formula  system  theory  remark  result
phosphorus-doped oxide (PSG) with 1 P per 8 Si (Si32P4O74 cell)  one NH3 molecule, at the migration bottleneck of one glass model, inside a ring with 8 Si and 8 O members, centred 1.89 Å from the nearest atom before gas insertion, tightest contact 1.95 Å from guest H to host O  PBE0-D3(BJ) on r²SCAN+rVV10 geometries  not checked against measurements; the glass is a bond-switching model; a lower path may be missing  overall permeation barrier along the optimal minimum-energy path (MEP) through the glass, referenced to the isolated gas species 0.56 eV; migration barrier from the lowest-energy site to the highest saddle point on the most favorable path through the glass 1.29 eV
amorphous carbon-doped silicon oxide (SiCOH) with a methyl/Si molar ratio of two thirds (represented by Si27C18O45H54)  one triplet O2 molecule, at the migration bottleneck of one glass model, centred 1.84 Å from the nearest atom before gas insertion, tightest contact 2.23 Å from guest O to host H  r²SCAN on r²SCAN+rVV10 geometries  not checked against measurements; the glass is a bond-switching model; the search can miss sites where the gas takes an electron or reacts  overall permeation barrier along the optimal minimum-energy path (MEP) through the glass, referenced to the isolated gas species 0.51 eV; migration barrier from the lowest-energy site to the highest saddle point on the most favorable path through the glass 0.55 eV
bridged organosilica glass (SiCOH) with 25% CH2 and 75% O bridges (simulated as Si32C16O48H32)  one He atom, one cell's bottleneck, 8 Si/2 C/6 O ring, center 2.17 Å from nearest pristine-glass atom, min. contact 2.20 Å (He–H)  rev-vdW-DF2 on r²SCAN+rVV10 geometries  not checked against measurements; the glass is a bond-switching model  overall permeation barrier along the optimal minimum-energy path (MEP) through the glass, referenced to the isolated gas species 0.24 eV; migration barrier from the lowest-energy site to the highest saddle point on the most favorable path through the glass 0.28 eV
a-SiO2 (normal density, bond-switching model)  one CO molecule  PBE0-D3(BJ) on r²SCAN+rVV10 geometries  not checked against measurements; the glass is a bond-switching model  median Ea for permeation (highest transition state on the easiest route through the glass vs. the free gas, n = 5 cells) 0.72 eV; median migration energy Em of 5 model cells (deepest site to the peak of the lowest-barrier path across the glass) 1.01 eV
amorphous Si3N4  one Kr atom, at one cell's bottleneck, in a ring of 6 Si and 6 N atoms, centred 1.71 Å from the nearest atom of the undisturbed glass, closest contact Kr to N 2.45 Å  PBE0-D3(BJ) on r²SCAN+rVV10 geometries  not checked against measurements; a learned potential made the glass; bonds of the glass change  overall permeation barrier along the optimal minimum-energy path (MEP) through the glass, referenced to the isolated gas species 8.26 eV; migration barrier from the lowest-energy site to the highest saddle point on the most favorable path through the glass 6.86 eV
amorphous SiOC (9 at.% C, no H, modeled as Si42C10O64)  one H2O molecule, at one cell's limiting aperture, a ring window of 14 Si, 2 C and 12 O atoms, centered 2.95 Å from the closest atom of the undeformed glass, nearest contact H–O 2.17 Å  r²SCAN on r²SCAN+rVV10 geometries  not checked against measurements; the glass is a bond-switching model; for the intact gas, which may also react with the glass  overall permeation barrier along the optimal minimum-energy path (MEP) through the glass, referenced to the isolated gas species -0.15 eV; migration barrier from the lowest-energy site to the highest saddle point on the most favorable path through the glass 0.29 eV
a-SiO_x with x = 1.75 (simulation cell: Si40O70)  one H2 molecule, at the migration bottleneck of one glass model, inside a ring with 10 Si and 9 O members, centred 2.15 Å from the nearest atom before gas insertion, tightest contact 2.30 Å from guest H to host O  r²SCAN on r²SCAN+rVV10 geometries  not checked against measurements; the glass is a bond-switching model  overall permeation barrier along the optimal minimum-energy path (MEP) through the glass, referenced to the isolated gas species 0.47 eV; migration barrier from the lowest-energy site to the highest saddle point on the most favorable path through the glass 0.52 eV
TiO2 with an amorphous structure  one H2 molecule, at the migration bottleneck of one glass model, inside a ring with 5 Ti and 5 O members, centred 1.64 Å from the nearest atom before gas insertion, tightest contact 1.85 Å from guest H to host O  PBE0-D3(BJ) on r²SCAN+rVV10 geometries  not checked against measurements; a learned potential made the glass; for the intact gas, which may also react with the glass; a lower path may be missing  overall permeation barrier along the optimal minimum-energy path (MEP) through the glass, referenced to the isolated gas species 1.57 eV; migration barrier from the lowest-energy site to the highest saddle point on the most favorable path through the glass 1.59 eV